Task: estimate the a fit to the RPA's screening (on r²SCAN's bands) result for Mg16Ge10Si6AsN31 in P1.
Answer: inverse screening length μ 1.35 Å⁻¹

Q: What does a fit to the RPA's screening (on r²SCAN's bands) give for ZrOsIrAl in F-43m?
A: The inverse screening length μ is 1.49 Å⁻¹.

Task: estimate the a fit to the RPA's screening (on r²SCAN's bands) result for Zn5O4F2 in Cm.
Answer: inverse screening length μ 1.34 Å⁻¹

Q: What does a fit to the RPA's screening (on r²SCAN's bands) give for chalcopyrite Ga$_2$AsP in No. 122?
A: The inverse screening length μ is 1.22 Å⁻¹.

Q: What does a fit to the RPA's screening (on r²SCAN's bands) give for B$_2$AsP in No. 122?
A: The inverse screening length μ is 1.39 Å⁻¹.

Task: estimate the a fit to the RPA's screening (on r²SCAN's bands) result for Pb6Y2HfSn2Te13 in P-1.
Answer: inverse screening length μ 1.14 Å⁻¹

Q: What does a fit to the RPA's screening (on r²SCAN's bands) give for KLiBaSrH6 in F-43m?
A: The inverse screening length μ is 1.17 Å⁻¹.

Task: estimate the a fit to the RPA's screening (on r²SCAN's bands) result for ZnSiP2 in P-4m2.
Answer: inverse screening length μ 1.27 Å⁻¹

Task: estimate the a fit to the RPA's screening (on r²SCAN's bands) result for BeSiAs$_2$ in No. 115.
Answer: inverse screening length μ 1.25 Å⁻¹

Q: What does a fit to the RPA's screening (on r²SCAN's bands) give for WZn$_4$N$_4$Te in No. 82?
A: The inverse screening length μ is 1.36 Å⁻¹.

Task: estimate the a fit to the RPA's screening (on r²SCAN's bands) result for Ba5SrMg2Si4O16 in P2.
Answer: inverse screening length μ 1.40 Å⁻¹

Task: estimate the a fit to the RPA's screening (on r²SCAN's bands) result for indium gallium nitride (InGaN$_2$) in No. 33.
Answer: inverse screening length μ 1.36 Å⁻¹

Q: What does a fit to the RPA's screening (on r²SCAN's bands) give for magnesium cadmium telluride (MgCd$_4$Te$_5$) in No. 119?
A: The inverse screening length μ is 1.12 Å⁻¹.

Q: What does a fit to the RPA's screening (on r²SCAN's bands) give for actinium tungsten nitride (AcWN$_3$) in No. 161?
A: The inverse screening length μ is 1.47 Å⁻¹.

Q: What does a fit to the RPA's screening (on r²SCAN's bands) give for Nb$_4$AlYSr$_3$SiO$_{14}$ in No. 4?
A: The inverse screening length μ is 1.34 Å⁻¹.

Task: estimate the a fit to the RPA's screening (on r²SCAN's bands) result for aluminum telluride (AlTe) in No. 12.
Answer: inverse screening length μ 1.12 Å⁻¹

Q: What does a fit to the RPA's screening (on r²SCAN's bands) give for silver tantalum fluoride (AgTaF$_8$) in No. 63?
A: The inverse screening length μ is 1.35 Å⁻¹.

Task: estimate the a fit to the RPA's screening (on r²SCAN's bands) result for SnGaInHgP$_4$ in No. 82.
Answer: inverse screening length μ 1.21 Å⁻¹

Task: estimate the a fit to the RPA's screening (on r²SCAN's bands) result for Ba$_4$O$_7$ in No. 139.
Answer: inverse screening length μ 1.37 Å⁻¹

Q: What does a fit to the RPA's screening (on r²SCAN's bands) give for BiAsO$_4$ in No. 88?
A: The inverse screening length μ is 1.37 Å⁻¹.

Task: estimate the a fit to the RPA's screening (on r²SCAN's bands) result for copper aluminum sulfide (Cu$_5$AlS$_4$) in No. 82.
Answer: inverse screening length μ 1.23 Å⁻¹

Task: estimate the a fit to the RPA's screening (on r²SCAN's bands) result for silver magnesium indium selenide (AgMgInSe$_3$) in No. 8.
Answer: inverse screening length μ 1.16 Å⁻¹

Task: estimate the a fit to the RPA's screening (on r²SCAN's bands) result for Li2HgSiO4 in Pmn21.
Answer: inverse screening length μ 1.36 Å⁻¹

Q: What does a fit to the RPA's screening (on r²SCAN's bands) give for Cd$_2$Ca$_8$As$_2$S$_7$ in No. 166?
A: The inverse screening length μ is 1.26 Å⁻¹.